Calculated properties

tetragonal Ba-In compound Ba2In (space group #140) by HSE06 → bulk modulus 16 GPa
tetragonal Sc6InN7 (scandium indium nitride) (space group #139) by GGA-PBEsol → bulk modulus 207 GPa
trigonal Mg3HgZn2Te6 (magnesium mercury zinc telluride) (space group #156) by GGA-PBEsol → bulk modulus 40 GPa
hexagonal Ti-Nb compound Ti5Nb (space group #191) by PET-OMat-S (machine-learned potential) → bulk modulus 118 GPa
monoclinic MgCd3S2Se2 (space group #6) by SevenNet-0+D3(BJ) (machine-learned potential) → bulk modulus 51 GPa
monoclinic Ni8SnGe (nickel tin germanide) (space group #12) by GGA-PBEsol → bulk modulus 175 GPa
half-Heusler ScNiSb (space group F-43m) by GGA-PBEsol → bulk modulus 115 GPa
monoclinic CdN6 (cadmium nitride) (space group #5) by PET-MAD-S 1.6 (machine-learned potential) (remark: doubtful: the cell is unstable against strain in DFT) → bulk modulus 17 GPa; vs measured: CdN6 (Pbca): bulk modulus 29 GPa
HfLi3CuZn (space group R3m) by PET-OMat-S (machine-learned potential) → bulk modulus 56 GPa
orthorhombic TiHfWC3 (titanium hafnium tungsten carbide) (space group #44) by PET-OMAD-S (machine-learned potential) → bulk modulus 269 GPa
Au4H4SeS3 (space group Cm) by rVV10 → bulk modulus 23 GPa
K4ZnBi2 (space group R-3m) by GGA-PBEsol → bulk modulus 12 GPa
tetragonal In4AlPAs4 (space group #119) by PET-OMAD-S (machine-learned potential) → bulk modulus 58 GPa
tetragonal Ba-Ca-Zn compound BaCa3Zn2 (space group #99) by GGA-PBEsol → bulk modulus 23 GPa
orthorhombic Ta-W-Mo compound TaW2Mo (space group #71) by HISS → bulk modulus 303 GPa
rhombohedral MgSnO3 (magnesium tin oxide) (space group #155) by r²SCAN → bulk modulus 169 GPa
monoclinic In3BN2As2 (space group #8) by GGA-PBEsol → bulk modulus 90 GPa
orthorhombic Ca-La-Rh-Pt compound CaLaRhPt (space group #38) by MACE-MPA-0 (machine-learned potential) → bulk modulus 71 GPa
triclinic AuPbAsO4 (space group #2) by MACE-MPA-0 (machine-learned potential) (remark: doubtful: it relaxed to a cell whose proportions differ from the given one's by over 8%) → bulk modulus 26 GPa
Ba2SrZn2 (space group P-3m1) by MACE-MPA-0 (machine-learned potential) → bulk modulus 19 GPa
orthorhombic TaNbAsN (space group #25) by PET-OMAD-S (machine-learned potential) → bulk modulus 233 GPa
monoclinic Cu2CdGeTeSSe2 (space group #8) by PET-MAD-S 1.6 (machine-learned potential) → bulk modulus 59 GPa
rhombohedral Mg-Ga compound Mg2Ga3 (space group #166) by r²SCAN → bulk modulus 55 GPa
tetragonal Sc2PtO2 (scandium platinum oxide) (space group #139) by SevenNet-l3i5 (machine-learned potential) → bulk modulus 109 GPa
tetragonal HfCoNiSi2 (hafnium cobalt nickel silicide) (space group #119) by PET-OMat-S (machine-learned potential) → bulk modulus 179 GPa
tetragonal Mg-Zr-Li compound Mg2Zr2Li (space group #139) by PET-OMat-S (machine-learned potential) (remark: doubtful: it relaxed to a cell whose proportions differ from the given one's by over 8%) → bulk modulus 54 GPa
Mg6PdIn2 (space group P-62m) by MACE-MPA-0 (machine-learned potential) → bulk modulus 40 GPa
orthorhombic Pb3HgSeTe3 (space group #38) by GGA-PBEsol → bulk modulus 31 GPa
orthorhombic Ba-Zn-Ga compound BaZnGa (space group #44) by PET-OMat-S (machine-learned potential) → bulk modulus 23 GPa
monoclinic Hg2Zn2STe2Se (space group #6) by Stillinger-Weber (force field) → bulk modulus 62 GPa
orthorhombic Au-In compound AuIn4 (space group #68) by PET-OMat-S (machine-learned potential) → bulk modulus 43 GPa
rhombohedral Cd4S2SeTe (space group #160) by GGA-PBEsol → bulk modulus 52 GPa